Calculated properties

| formula | symmetry | case | functional | result |
|---|---|---|---|---|
| NiSi | Pnma | MnP-type structure, axes b < a < c, in tension along [001], other stresses relaxed | DFT (r2SCAN) | bond length d of the most stretched Ni–Ni pair at a tensile strain of 0% 2.686 Å; bond length d of the most stretched Ni–Ni pair at a tensile strain of 1% 2.702 Å; bond length d of the most stretched Ni–Ni pair at a tensile strain of 2.5% 2.725 Å; bond length d of the most stretched Ni–Ni pair at a tensile strain of 5% 2.768 Å; bond length d of the most stretched Ni–Ni pair at a tensile strain of 7.5% 2.792 Å; bond length d of the most stretched Ni–Ni pair at a tensile strain of 10% 2.844 Å |
| NiAl | Pm-3m | in tension along [100], other stresses relaxed | DFT (r2SCAN) | bond length d of the most stretched Ni–Ni pair at a tensile strain of 27.5% 3.647 Å; bond length d of the most stretched Ni–Ni pair at a tensile strain of 30% 3.719 Å; bond length d of the most stretched Ni–Ni pair at a tensile strain of 32.5% 3.790 Å; bond length d of the most stretched Ni–Ni pair at a tensile strain of 35% 3.862 Å; bond length d of the most stretched Ni–Ni pair at a tensile strain of 37.5% 3.933 Å |